First-principles data

r2SCAN on HSE06 geometries gives the Zn-O pair (Zn_Al–O_N) in wurtzite aluminum nitride (P63mc) (charge +1, spin 1/2, about Cs symmetry, nucleus: N with 4 Al at 1.89 Å, 2.95 Å from the atom with the most spin, mean of 2 alike) (remark: in a test radical the isotropic part was over 25% off the all-electron value) an isotropic hyperfine parameter A_iso of ¹⁴N of 2.82 MHz and an axial part b of the ¹⁴N hyperfine interaction (A∥ = a_iso + 2b) of 2.54 MHz.